First-principles data

## VWNb$_{2}$O$_{8}$ [C2/m]
PBEsol results
remark: not the ground state
density of states N(E) averaged over approximately E$_{F}$ ± 0.4 eV: 0.544 states/eV per atom
spin polarization near E$_{F}$: 11.12 %
maximum local spin moment: 1.764 Bohr magnetons

## NiAs$_{3}$ [Im$\bar{3}$], lattice fixed to that of NiP$_{3}$
PBEsol results
density of states N(E) averaged over approximately E$_{F}$ ± 0.4 eV: 0.422 states/eV per atom